crystal  case  theory  remark  result
the gas-phase protolysis Ti(N(CH3)2)3Cp + HCOOH → Ti(N(CH3)2)2(HCOO)Cp + HN(CH3)2  -  PW6B95-D3(BJ)//ωB97X-D3(BJ)  the same calculation in ωB97M-V missed its lab check on transition metals' reaction enthalpies  H(products) − H(reactants) at 298 K -78.8 kJ/mol
reaction of MoI₄ with HCl to form MoClI₃ and HI in the gas phase  -  PBE0-D3(BJ)//ωB97X-D3(BJ)  the same calculation in ωB97M-V missed its lab check on transition metals' reaction enthalpies  H(products) − H(reactants) at 298 K 11.1 kJ/mol
the gas-phase ligand exchange InHF2 + AlH3 → InH2F + AlH2F  -  ωB97M-V//ωB97X-D3(BJ)  not checked against measurements  H(products) − H(reactants) at 298 K -134.3 kJ/mol; ΔGr at 1 bar and 100 °C -137.1 kJ/mol; ΔGr at 1 bar and 200 °C -137.8 kJ/mol; ΔGr at 1 bar and 300 °C -138.5 kJ/mol; ΔGr at 1 bar and 400 °C -139.2 kJ/mol
oxidative addition reaction Ni(CO)₃ + SiHCl₃ → NiH(SiCl₃)(CO)₃ in the gas phase  -  ωB97M-V//ωB97X-D3(BJ)  this method missed its lab check on transition metals' reaction enthalpies; the bond is only partly broken in the product  H(products) − H(reactants) at 298 K -29.2 kJ/mol; ΔGr at 1 bar and 100 °C 32.3 kJ/mol; ΔGr at 1 bar and 200 °C 49.8 kJ/mol; ΔGr at 1 bar and 300 °C 67.2 kJ/mol; ΔGr at 1 bar and 400 °C 84.6 kJ/mol
reaction of BBr(NH₂)₂ with NH₃ to form B(NH₂)₃ and HBr in the gas phase  -  PW6B95-D3(BJ)//ωB97X-D3(BJ)  -  H(products) − H(reactants) at 298 K 7.7 kJ/mol
gas-phase protolysis of the titanium complex Ti(CH₃CH(CH₃)O)4 by HCOOH to give Ti(CH₃CH(CH₃)O)3(HCOO) + CH₃CH(CH₃)OH  -  ωB97M-V//ωB97X-D3(BJ)  this method missed its lab check on transition metals' reaction enthalpies  H(products) − H(reactants) at 298 K -6.8 kJ/mol; ΔGr at 1 bar and 100 °C -13.9 kJ/mol; ΔGr at 1 bar and 200 °C -16.4 kJ/mol; ΔGr at 1 bar and 300 °C -19.1 kJ/mol; ΔGr at 1 bar and 400 °C -21.9 kJ/mol
the gas-phase abstraction Ta(CH3)3Cl2 + NH2 → Ta(CH2)(CH3)2Cl2 + NH3  -  r²SCAN-D4//ωB97X-D3(BJ)  the same calculation in ωB97M-V missed its lab check on transition metals' reaction enthalpies  H(products) − H(reactants) at 298 K -42.8 kJ/mol
abstraction reaction Ta(CH₃)₃Cl₂ + CH₃ → Ta(CH₃)₃Cl + CH₃Cl in the gas phase  -  PW6B95-D3(BJ)//ωB97X-D3(BJ)  the same calculation in ωB97M-V missed its lab check on transition metals' reaction enthalpies; strong spin-orbit coupling is left out  H(products) − H(reactants) at 298 K 70.2 kJ/mol
gas-phase formation of WH₂Cl₃ and SiH₃Cl from WHCl₄ and SiH₄ via ligand exchange  -  PBE0-D3(BJ)//ωB97X-D3(BJ)  not checked against measurements; a structure keeps a stray imaginary mode; strong spin-orbit coupling is left out  H(products) − H(reactants) at 298 K -8.2 kJ/mol
the gas-phase ligand exchange BBr(CH2CH3)2 + Zn(C2H5)2 → B(CH2CH3)3 + Zn(C2H5)Br  -  CCSD(T)//ωB97X-D3(BJ)  not checked against measurements  H(products) − H(reactants) at 298 K -88.7 kJ/mol
reaction of MoO₂Br₂ with CH₃SH to form MoO₂(CH₃S)Br and HBr in the gas phase  -  PW6B95-D3(BJ)//ωB97X-D3(BJ)  the same calculation in ωB97M-V missed its lab check on transition metals' reaction enthalpies  H(products) − H(reactants) at 298 K 22.5 kJ/mol
insertion reaction SiH(CH₃)₃ + GeH₂ → CH₃Si(CH₃)₂GeH₃ in the gas phase  -  r²SCAN-D4//ωB97X-D3(BJ)  -  H(products) − H(reactants) at 298 K -191.8 kJ/mol
reaction of NiCl₂ with CH₃CH₂OH to form Ni(CH₃CH₂O)Cl and HCl in the gas phase  -  r²SCAN-D4//ωB97X-D3(BJ)  the same calculation in ωB97M-V missed its lab check on transition metals' reaction enthalpies  H(products) − H(reactants) at 298 K 42.1 kJ/mol
gas-phase ligand exchange Ru(acac)2(CO)2 + AlCl3 → Ru(acac)Cl(CO)2 + Al(acac)Cl2  acac: acetylacetonate  PBE0-D3(BJ)//ωB97X-D3(BJ)  not checked against measurements  H(products) − H(reactants) at 298 K -79.6 kJ/mol
protolysis of Mo(N(CH₃)₂)4 by HI in the gas phase, giving Mo(N(CH₃)₂)3I and HN(CH₃)₂  -  PBE0-D3(BJ)//ωB97X-D3(BJ)  the same calculation in ωB97M-V missed its lab check on transition metals' reaction enthalpies  H(products) − H(reactants) at 298 K -76.5 kJ/mol
gas-phase reaction Ru(cyclo[CHCHCHCHN])(EtCp) + Si(NH2)4 → Ru(cyclo[CHCHCHCHN])(NH2) + Si(NH2)3(cyclo[C(CH2CH3)CHCHCHCH])  second reactant: a molecular model of an amino group; surface modeled: silicon nitride  r²SCAN-D4//ωB97X-D3(BJ)  not checked against measurements  H(products) − H(reactants) at 298 K 347.9 kJ/mol